Calculated properties

Q: What does HSE12s give for the (100) surface of KAuSe (Cmcm) (9.7 Å film)?
A: The electron affinity (EA) is 2.32 eV.

Task: estimate the optPBE-vdW result for TaNb3S8 (R3m, No. 160).
Answer: formation enthalpy -1.21 eV atom⁻¹

Task: estimate the vdW-DF3-opt1 result for TaW2Mo2Si10 (I4/mmm, No. 139).
Answer: DOS near EF (about ±0.4 eV) 0.175 states/eV per atom

Q: What does DFT (r2SCAN) give for the (100) surface of Zr2InAl (I4/mmm) (8.6 Å film)?
A: The DOS near EF (about ±0.2 eV) is 0.893 states/eV per atom.

Q: What does DFT (r2SCAN) give for Pb5Sn3S8 (Pmm2, No. 25)?
A: The lattice parameter a is 4.168 Å, the unit-cell edge length b is 11.87 Å, the lattice parameter c is 8.444 Å, the density is 6.555 g/cm^3, the average nearest-neighbor distance is 2.857 Å and the mean bond length at the Pb site for 6-fold coordination is 2.988 Å.

Q: What does DFT (r2SCAN) give for Fe3Pt2Ni3 (P4mm, No. 99)?
A: The lattice parameter a is 3.653 Å and the lattice parameter c is 7.469 Å.

Q: What does DFT (LDA) give for a S_P center (site 3 of 3) in Ga7AlP3As5 (Cm, No. 8) (site fraction 1/6) (remark: doubtful: it includes the strain energy of another functional's geometry)?
A: The substitution energy E_sub is 0.15 eV.

Task: estimate the MACE-MPA-0 (machine-learned potential) result for Hf4NbZn5 (P4/mmm, No. 123) (remark: doubtful: the cell is unstable against strain in DFT).
Answer: elastic tensor component C44 84.81 GPa and Poisson's ratio from the Hill-averaged bulk and shear moduli 0.346

Task: estimate the hybrid DFT (HSE06) result for K2AuI5 (C2/m, No. 12).
Answer: lattice parameter a 10.58 Å, unit-cell edge length b 9.390 Å, lattice parameter c 8.360 Å, density 4.217 g/cm^3, average nearest-neighbor distance 2.970 Å and β angle of the conventional unit cell 120.4 deg

Q: What does DFT (r2SCAN) give for the (110) surface of CoPtSi (F-43m) (9.6 Å film)?
A: The work function φ is 4.93 eV.

Q: What does DFT (r2SCAN) give for Pd substituting for Ir (4-fold site) in Mg2MnIr5B2 (P4/mbm) (1 in 20) (remark: not the ground state)?
A: The DOS near EF (about ±0.4 eV) is 0.355 states/eV per atom, the spin polarisation in the vicinity of the Fermi level is 22.50 %, the net spin magnetic moment per cell is 14.12 Bohr magnetons and the maximum atom-resolved spin moment is 3.573 Bohr magnetons.

Task: estimate the DFT (PBEsol) result for the (001) surface of Mg4YAg (Pmma) (7.6 Å film).
Answer: specific surface energy 1.03 J/m^2

Task: estimate the DFT (PBEsol) result for the (010) face of RbAu2AsS4 (I222, No. 23) (slab thickness = 11.8 Å).
Answer: electron affinity (EA) 4.09 eV

Task: estimate the DFT (PBEsol) result for the (101) face of Zr4IrPt (P4/mcc, No. 124) (slab thickness = 8.4 Å).
Answer: DOS near EF (about ±0.2 eV) 1.182 states/eV per atom

Q: What does DFT (r2SCAN) give for the (110) face of HfPt2Au (P4/mmm, No. 123) (slab thickness = 12.2 Å)?
A: The work function φ is 4.83 eV.

Task: estimate the DFT (PBEsol) result for a slab model of the (10-11) surface of Fe4Ni (approximately 8 Å thick, {733} in cubic notation, with copper replacing the outermost iron).
Answer: net spin moment 1.87 μB/atom

Q: What does rev-vdW-DF2 give for a Cd_Zn center (site 2 of 3) in Ba2Au3Zn4Sn (C222, No. 21) (site fraction 1/12)?
A: The DOS near EF (about ±0.4 eV) is 0.506 states/eV per atom.

Q: What does DFT (r2SCAN) give for the (010) face of In5Cl3I2 (C2/m, No. 12) (slab thickness = 9.5 Å)?
A: The specific surface energy is 0.07 J/m^2.

Q: What does DFT (PBEsol) give for an In_Ga^{0} center in InGaAs2 (P-4m2, No. 115) (32-atom supercell, referenced to the pure elements)?
A: The formation energy E_f is 0.23 eV.

Q: What does DFT (r2SCAN) give for a Nb_In center in face-centered tetragonal In (site fraction 1/32) (remark: doubtful: the k-mesh, or the interpolation on it, may be too coarse)?
A: The lattice parameter a is 3.210 Å and the lattice parameter c is 4.953 Å.

Task: estimate the rev-vdW-DF2 result for a Zr_Ir center in IrGe4 (P3121, No. 152) (site fraction 1/6) (remark: doubtful: it includes the strain energy of another functional's geometry).
Answer: substitution energy E_sub 1.30 eV

Q: What does DFT (LDA) give for the (10-10) surface of CaAu2AgZn2 (P-3m1) (7.7 Å film) (remark: doubtful)?
A: The DOS near EF (about ±0.2 eV) is 0.311 states/eV per atom.

Q: What does DFT (r2SCAN) give for a Ge_In center in Mg2Ni3In3 (P63/mcm, No. 193) (site fraction 1/12)?
A: The substitution energy E_sub is -0.09 eV.

Q: What does DFT (r2SCAN) give for Ga substituting for Ni in H2NiC2N4 (Pnnm) (1 in 4)?
A: The net spin magnetic moment per cell is 5 Bohr magnetons and the maximum atom-resolved spin moment is 1.502 Bohr magnetons.

Task: estimate the DFT (r2SCAN) result for Ni6Ag2SnPb11 (Pm, No. 6).
Answer: mean bond length at the Ag site for 2-fold coordination 2.719 Å

Q: What does PET-OMAD-S (machine-learned potential) give for Si substituting for Al (site 2 of 3) in InAl3N2P2 (P3m1) (1 in 12)?
A: The substitution energy E_sub is 1.90 eV.

Q: What does DFT (PBEsol) give for La3P2 (R-3m, No. 166)?
A: The incompressibility is 36 GPa.

Q: What does MS-B86bl give for Hf3Zr3CN3 (Cm, No. 8)?
A: The DOS near EF (about ±0.4 eV) is 0.505 states/eV per atom.

Q: What does hybrid DFT (HSE06) give for the (110) face of HfTi3Ga2 (Pmc21, No. 26) (slab thickness = 9.5 Å)?
A: The DOS near EF (about ±0.2 eV) is 0.607 states/eV per atom.

Q: What does DFT (LDA) give for a slab model of the (11-20) surface of Sr2AsI (thickness t ≈ 9 Å (ordered-cell indices), Sb substitution at the outermost As sites)?
A: The electron affinity (EA) is 3.02 eV.

Q: What does DFT (PBEsol) give for a Zr_Y^{0} center in Mg6Y2Zr (P6/mmm, No. 191) (27-atom supercell)?
A: The DOS near EF (about ±0.4 eV) is 0.869 states/eV per atom.

Task: estimate the DFT (PBEsol) result for Cu2AgInTiSe4 (P-42m, No. 111).
Answer: formation enthalpy -0.43 eV atom⁻¹